formula & space group & system & theory & remark & result \\
\hline
Ga$_5$Al$_2$P$_7$ & R3m & neutral Li$_{\mathrm{i}}$ defect, vs. pure elements, 42 atoms/cell & r2SCAN+D4 & - & defect formation enthalpy ΔH$_f$ 0.81 eV \\
Ga2Al5SiP2Sb6 & Cm & middle pair & BEEF-vdW & doubtful: it includes the strain energy of another functional's geometry & pair interaction energy (negative = attractive) -0.078 eV \\
BaB$_6$ & Pm$\bar{3}$m & neutral V$_{\mathrm{B}}$ defect, 28 atoms/cell & DFT-HSE06 & doubtful: the moment doesn't fit the electron count, so bands are partly filled on this k-mesh & calculated E$_{LUMO}$ − E$_{HOMO}$ 0.000 eV; net spin magnetisation per cell 0.750 μB; largest on-site spin moment 0.137 μB \\
GaAlCl4 & P21/c & O substituting for Cl (site 2 of 4), 1 in 16 & r2SCAN+rVV10 & doubtful: the result may have an error that comes from the set-up or the analysis & largest on-site spin moment 0.205 μB \\
ordered Mg$_{0.5}$Cd$_{0.5}$S & Pmmn & P$_{\mathrm{S}}$ defect (next to 4 Cd and 2 Mg), site fraction 1/16 & r2SCAN+rVV10 & - & calculated max. energy gap near E$_F$ 1.376 eV; calculated E$_{LUMO}$ − E$_{HOMO}$ 0.000 eV \\
Cd5Se3Te2 & I-4m2 & (100) surface, 6.6 Å film & DFT-HSE06 & - & E$_{vac}$ − E$_{CBM}$ 3.80 eV \\
Hg3TeSe2 & Cmc21 & - & Stillinger-Weber (force field) & - & Debye temperature Θ$_D$ from the average sound velocity 155.5 K \\
BeAl$_2$SiN$_4$ & I$\bar{4}$2m & Zn$_{\mathrm{Al}}$ defect, site fraction 1/16 & DFT-HSE06 & - & calculated max. energy gap near E$_F$ 3.963 eV; calculated E$_{LUMO}$ − E$_{HOMO}$ 0.000 eV; net spin magnetisation per cell 1 μB; largest on-site spin moment 0.137 μB \\